Within SG4, CaSrB4C4 [I422] is found to have a B0 of 138 GPa.
Within GGA-PBEsol, NaCuSe [P-6m2] is found to have an elastic constant C33 of 47.23 GPa, an elastic constant C44 of 8.90 GPa, a polycrystalline Poisson's ratio ν (Hill average) of 0.306, a longitudinal wave velocity of the polycrystalline aggregate of 3.963 km/s, a polycrystalline shear wave velocity of 2.097 km/s and a ΘD (elastic) of 256.0 K.